First-principles data

formula	space group	case	theory	ionization potential (IP) [eV]
ZnPSeS2	C2/m	sheet, 1 layer	LDA	5.99